DFT results

formula, system, theory, remark, result
amorphous In-Ga-Zn oxide (In:Ga:Zn = 1:3:6), "11 O atoms (those within 4 Å of the defect) at an O vacancy (charge 0; the missing O was bonded to 1 In, 1 Ga and 2 Zn; nearest metals In at 1.6 Å, Ga at 1.9 Å, Zn at 2.1 Å, Zn at 2.1 Å and Zn at 3.5 Å)", DFT-r2SCAN, not checked against measurements; a learned potential made the glass, average initial-state O 1s core-level binding energy shift relative to the same atoms in the defect-free structure 0.12 eV
rock-salt magnesium oxide, "boron–aluminum complex (B(Mg)–Al(Mg)), charge +1, Cs symmetry", DFT-r2SCAN, -, "interatomic distance d_B–O from the defect B, averaged over 3 adjacent O atoms 1.546 Å; interatomic distance d_Al–O from the defect Al, averaged over 4 adjacent O atoms 1.943 Å; total spin moment m_spin 1 μB"
OH-terminated α-cristobalite SiO2(101) with 4.9 single Si-OH groups per nm², "band of the antisymmetric Si-O stretch of O bonded to two Si (one mode per cell) at the reacting site after the step O-H* + Si(nPr)(OMe)3 → O-Si(OMe)3* + C3H8, 1.6 nm² cell", rev-vdW-DF2, such values missed their lab check in r2SCAN+rVV10; the product may have lower forms, harmonic vibrational frequency 1117 cm-1
outward diffusion of O at the Ir(100) surface, "1.7 O atoms/nm², from its most stable site up to 2.15 Å deep to that on the surface", BEEF-vdW + harmonic transition-state theory on rescaled rev-vdW-DF2 geometries and vibrations, "the same calculation in rev-vdW-DF2 missed its lab check; the real surface reconstructs, unlike this one", common logarithm of the first-order rate constant (s⁻¹) at 200 °C 12.5; common logarithm of the first-order rate constant (s⁻¹) at 300 °C 12.6; common logarithm of the first-order rate constant (s⁻¹) at 400 °C 12.7